O vacancy in the near-interface region of amorphous HfO2 on a single MoS2 layer, 5.2 Å from interface 1 in a-HfO2, coordinated by 4 Hf by HSE06+D3(BJ) (remark: one site in one model; one charge is only metastable; a nearby site is lower; a lower state of another sort isn't counted; not converged with the cell's size; a lower structure may be missing; this method missed its lab check; includes rebonding) → mass-weighted displacement ΔQ between the charge states (+2/0) 19.9 amu^½ Å
c-Si, (Va_{Si}–Li_{i}) defect complex, most stable configuration of each charge state by HSE06 (remark: the spin is unsure) → relaxation volume (charge +1, Fermi level at the valence band top) 5.3 Å³, relaxation volume (charge +1, Fermi level at the conduction band bottom) 2.4 Å³, slope of the formation energy with tensile biaxial strain in the (001) plane (charge +1, Fermi level at the valence band top) -41 meV/%, slope of the formation energy with tensile strain under uniaxial stress along [110] (charge +1, Fermi level at the valence band top, minimum over orientations) -58 meV/%, slope of the formation energy with tensile strain under uniaxial stress along [110] (charge +1, Fermi level at the valence band top, maximum over orientations) 20 meV/%
hydroxylated wurtzite ZnO(10-10), with 3.0 terminal OH, 3.0 bridging OH and 3.0 H2O per nm², etch step *Zn + *OH + HF(g) + H2O(g) → *Zn-F + H2O(g) + H2O(g) (HF turning OH into H2O, with H2O as the proton's relay), A_cell = 1.34 nm² by transition-state theory on rev-vdW-DF2//r2SCAN+rVV10 (remark: not checked against measurements; the products lie above the transition state) → log10 of the rate constant of crossing the barrier in s⁻¹ (from the adsorbed state, 25 °C) 8.9, log10 of the rate constant of crossing the barrier in s⁻¹ (from the adsorbed state, 250 °C) 10.7, log10 of the rate constant of crossing the barrier in s⁻¹ (from the adsorbed state, 600 °C) 11.7
B adatom on single-layer 1T-ZrS2 by HSE06+D3(BJ)//r2SCAN+rVV10 (remark: not checked against measurements; the program warned about an electronic state; may depend on the cell and k-mesh) → adsorption energy from the free atom (negative if bound) -3.545 eV
(111) face of bare nickel, ordered monolayer of the sulfonic acid C6H6O3S (R-SO3H → RSO3* + ½ H2, R = phenyl), 1-molecule cell, 3.21 molecules/nm² by optB88-vdW on rev-vdW-DF2 geometries (remark: not checked against measurements; uncertain by about 0.2 μB) → change in the ferromagnetic slab's spin moment on coating 0.2 μB per molecule
BAs (F-43m) with Si replacing 1.56% of the B atoms (5.7×10²⁰ cm⁻³), periodically repeated neutral dopants, lattice constants fixed at the undoped r2SCAN values, no SOC by TASK on r2SCAN geometries (remark: the same calculation in HSE06 missed its lab check) → calculated change in the band gap (undoped host with as many electrons in jellium) -0.010 eV, optical effective mass (undoped host with as many electrons in jellium) 0.312 m_e, unscreened plasma energy (undoped host with as many electrons in jellium) 1.59 eV
a-Ga-Zn-O (cation ratio Ga:Zn = 5:1), Ga atom (bonded to 4 O at 1.81 to 1.87 Å) (the 3rd highest in coupling of 3 such), pristine structure from quench run 5 by LAK on r2SCAN geometries (remark: such values missed their lab check; a learned potential made the glass) → quadrupole coupling C_Q of ⁷¹Ga -15.5 MHz
initial complex formed between TiI4 and GeH2 in the gas phase en route to the insertion product Ti(GeH2I)I3, S = 0 by ωB97X-D3(BJ) → entropy at 298 K and 1 bar relative to the separated reactants -137.8 J/(mol K), Ti-H distance (additional bond between the two reactants) 1.89 Å, Ti-H Mayer bond order (additional bond between the two reactants) 0.38, total Hirshfeld charge on the first reactant's atoms 0.04 e
C-type Y2O3, Al_{Y}, charge -1, spin 1/2, on the Y site with 6 O at a mean 2.28 Å, about C1 symmetry, nucleus: Y with 6 O at 2.22 to 2.47 Å, 3.77 Å from the atom with the most spin by r2SCAN on HSE06 geometries → net spin on the atom (in its Voronoi cell) 0.181 electrons
the aqueous cleavage of the Ge-Ge bond of Ge(GeH3)(OH)2-GeH3 (a cluster model of germanium) by OH⁻, 2 further explicit waters, etchant at 1 mol/L, associative path by ωB97M-V/SMD//B3LYP-D4 (remark: this method missed its lab check) → Gibbs energy of the product complex relative to the separated reactants (25 °C) -12.3 kJ/mol
first transition state in the aqueous cleavage of the Si-N bond of Si(CH3)2(NH2)-NHSiH3 (a cluster model of SiCN) by two HF, 3 further explicit waters, etchant at 1 mol/L, its parts already together, associative path; at this point: Si-F forms and H transfer by ωB97M-V/SMD//B3LYP-D4 → Si-N Wiberg bond order (bond to the leaving group) 0.79, intrinsic atomic orbital charge on the central Si 1.59 e, intrinsic atomic orbital charge on the leaving N -1.15 e, Si-F Wiberg bond order (forming bond) 0.15
α-cristobalite SiO2(101) surface with 4.9 single silanol groups per nm², band of the O-H stretch of weakly hydrogen-bonded OH bonded to Si (the higher in wavenumber of 2 such; 3 modes per cell) at the reacting site before the step Al-O-H* + HfCl4 → Al-O-HfCl3* + HCl (earlier: AlMe3 monomer binds at O-H and loses Me as CH4, then H2O replaces the grafted group's Me with OH, releasing CH4 (twice)), 1.6 nm² per periodic cell by r2SCAN+rVV10 (remark: such values missed their lab check in r2SCAN+rVV10) → harmonic wavenumber of the band's lowest mode 3757 cm-1, harmonic wavenumber of the band's highest mode 3789 cm-1
EtOH adsorbed on Ge(110), with one H on each top Ge atom, undissociated, 0.74 molecules/nm² by r2SCAN+rVV10 (remark: not checked against measurements) → adsorption energy (negative if bound) -0.26 eV
a-Ga-Zn-O (cation ratio Ga:Zn = 2:1), O atom (bonded to 1 Ga and 2 Zn; 2.01 Å from the defect) at interstitial H (charge -1; as a hydroxyl; nearest metals Ga at 2.5 Å, Zn at 2.6 Å, Ga at 2.7 Å, Zn at 2.7 Å and Zn at 2.9 Å) by HSE06 on r2SCAN geometries (remark: such values missed their lab check; a learned potential made the glass; metals trap two of the electrons; includes a lasting rearrangement of the glass) → quadrupole coupling C_Q of ¹⁷O 5.23 MHz
a-In-Zn-O (cation ratio In:Zn = 1:5), Zn atom (bonded to 4 O; 3.38 Å from the defect) at an O vacancy (charge 0; the missing O was bonded to 1 In and 3 Zn; nearest metals Zn at 1.3 Å, Zn at 1.5 Å, Zn at 2.1 Å, In at 2.6 Å and In at 3.4 Å) by r2SCAN (remark: such values missed their lab check; a learned potential made the glass; includes a lasting rearrangement of the glass) → quadrupole coupling C_Q of ⁶⁷Zn 13.6 MHz, field-gradient asymmetry η 0.14
clean (100) facet of MgO, ordered monolayer of the sulfonic acid C4H10O3S (R-SO3H → RSO3* + H*, R = butyl, H* on a surface anion), 1-molecule cell, 3.79 molecules/nm² by rev-vdW-DF2 (remark: this kind of calculation missed its lab check; such changes were mostly too negative) → change in work function on coating (the step in the vacuum level, with no band bending) 1.87 eV
amorphous oxide with a metal composition of In:Ga:Zn = 4:2:3, Ga atom (bonded to 4 O; 3.69 Å from the defect) at an O vacancy with one H 2.2 Å away (charge -1; as H on metal; the missing O was bonded to 2 In and 2 Ga; the metals nearest to the vacant site are In at 1.5 Å, Zn at 1.7 Å, In at 2.3 Å, Ga at 2.8 Å and Ga at 3.7 Å) by r2SCAN (remark: such values missed their lab check; a learned potential made the glass; metals trap two of the electrons, and in HSE06 such forms are almost never as stable as charge +1; the sign means little, as η is near 1) → quadrupole coupling C_Q of ⁷¹Ga -17.8 MHz, field-gradient asymmetry η 0.96
amorphous In-Ga-Zn oxide (In:Ga:Zn = 2:1:3), O atom (bonded to 2 In and 2 Zn; 3.07 Å from the defect) at interstitial H (charge +1; as a hydroxyl; nearest metals Ga at 2.2 Å, Zn at 2.4 Å, Zn at 2.6 Å, Ga at 2.9 Å and In at 2.9 Å) by r2SCAN (remark: not checked against measurements; a learned potential made the glass; without the cell's charged background, about 0.2 eV higher per unit of positive charge; with the core hole its sign may differ) → initial-state O 1s binding-energy shift (relative to its element's mean in the defect-free film) 0.44 eV, initial-state O 1s binding-energy shift (relative to the same atom without the defect) 0.06 eV
the gas-phase addition W((CH3)3CN)2(N(CH3)2)2 + HCl → W((CH3)3CNH)((CH3)3CN)(N(CH3)2)2Cl by PW6B95-D3(BJ)//ωB97X-D3(BJ) (remark: not checked against measurements) → reaction enthalpy at 298 K -96.7 kJ/mol
amorphous Co35Al65, melt-quenched, begun with parallel moments by LDA on PBEsol geometries (remark: a learned potential made the glass) → mean size of an atom's magnetic moment 0.00 μB, largest size of an atom's magnetic moment 0.01 μB
monoclinic (P21/c) HfO2 with Lu on 6.25% of the cation sites and compensating vacancies on 1.56% of the O sites, clamped to the polar phase's (001) plane at -2% biaxial strain, in its own lowest orientation, one quasi-random Hf30Lu2O63 cell by LDA (remark: not checked against measurements) → energy relative to the polar Pca21 film -31.0 meV per formula unit
reaction Ta(N(CH3)2)5* + H* → Ta(N(CH3)2)4* + HN(CH3)2* on N-terminated ε-TaN(10-11) by rev-vdW-DF2 (remark: this method missed its lab check; the barrier may be far too high, as the path may not begin at the reactant's lowest pose; only an estimate, as no saddle converged) → activation barrier from the separately adsorbed reactants 1.78 eV
loss of H⁺ and H2O from the neutral complex [Bi(C6H5O7)(H2O)4] to form [Bi(C6H4O7)(H2O)3]⁻ in water, ligand, in any protonation state: citrate by LC-ωPBE-D3(BJ)/SMD//B3LYP-D4 with no outer waters and a literature proton hydration energy (remark: the same calculation in ωB97M-V/SMD missed its lab check; the method's mean absolute error on like measurements is 4.1 log units) → pKa at 25 °C 7.1
NbSi2 (P6222), vanadium on the niobium site by optB86b-vdW on r2SCAN geometries (remark: not checked against measurements) → solution energy (against bulk V and bulk Nb) 0.48 eV
anatase TiO2 (I41/amd) doped with W on 3.12% of the Ti sites (9.1×10²⁰ cm⁻³), periodically repeated neutral dopants, lattice constants fixed at the undoped r2SCAN values, no SOC by TASK on r2SCAN geometries (remark: the same calculation in HSE06 missed its lab check) → calculated change in the band gap on doping (between the host-like band edges) 0.091 eV
InP(110) (bare), band of the antisymmetric Mo-O stretch of O bonded to In and Mo (one mode per cell) at the reacting site after the step MoO2Cl2 → MoO2Cl* + Cl*, 1.5 nm² per periodic cell by r2SCAN+rVV10 (remark: the product may have lower forms) → mean length of the stretching bonds 1.722 Å, Cartesian force constant between the bond's two atoms (along the bond) 39.3 eV/Å²
gaseous InMe2(SiMe3), name: dimethyl(trimethylsilyl)indium by G0W0@ωB97X-D3(BJ)//ωB97X-D3(BJ) (remark: not checked against measurements) → binding energy of occupied level 8 (counted from the highest, with levels of like energy grouped) 14.5 eV, binding energy of occupied level 9 (counted from the highest, with levels of like energy grouped) 15.5 eV, binding energy of occupied level 10 (counted from the highest, with levels of like energy grouped) 21.0 eV, binding energy of occupied level 11 (counted from the highest, with levels of like energy grouped) 21.4 eV, binding energy of occupied level 12 (counted from the highest, with levels of like energy grouped) 21.9 eV, binding energy of occupied level 13 (counted from the highest, with levels of like energy grouped) 22.9 eV
Ge/Si(001)-2×1 with its top layer made of Ge and nothing else adsorbed, reaction SbH* → Sb* + H* (decomposition of an adsorbed fragment; the group's H moves to a surface Ge atom that is bonded to its site) bridging neighbouring atoms of two dimers in one row (Ge and Ge), A_cell = 2.36 nm² by HSE06-D3(BJ)//r2SCAN+rVV10 (remark: r2SCAN+rVV10 missed its lab check on barriers; a state with two lone dangling bonds may have a lower, spin-polarized form) → activation barrier 0.78 eV, reverse barrier 0.93 eV
Janus monolayer of TaOFCl (NbOI2-type) with F facing up and Cl facing down, undisplaced configuration, polar-phase lattice constants by r2SCAN+rVV10 (remark: not checked against measurements; it has no polar well) → energy relative to the polar form 0.0 meV per 8-atom cell
amorphous Al2O3 capacitor with Mo(110) electrodes and 6.2 excess O atoms per nm², O atom (bonded to 1 Al at 1.77 Å and 3 Mo at 2.08 to 2.22 Å; 3.2 Å from the defect's centre; 1.3 Å outside the electrode's outer plane) at C on O's site (0.9 Å outside the electrode's outer plane) in a stack by LAK ΔSCF on r2SCAN geometries (remark: atoms' shifts narrowly missed their lab check; one small model of the interface; the stack has a lower, rebuilt form; includes a wider rearrangement of the stack; atoms move off their sites; the oxide's binding energies are probably too high) → core-level O 1s binding energy (from the Fermi level, calibrated to one measured line) 531.01 eV
second transition state in the aqueous cleavage of the Si-O bond of Si(CH2CH2CF3)(OH)2-OSiH3 (a cluster model of a low-k film or a silane's monolayer) by water, 3 further explicit waters, in pure water, associative path; at this point: Si-O breaks and H transfer by B3LYP-D4/C-PCM → Si-O distance (bond to the leaving group) 1.901 Å, magnitude of the imaginary frequency 290 cm-1
β-SiC, Mg_{Si}, 3C polytype, q = +1, S = 3/2, ~Td by r2SCAN on HSE06 geometries → net spin on all the C atoms 2.79 electrons, net spin on all the Mg atoms 0.15 electrons, net spin on all the Si atoms 0.06 electrons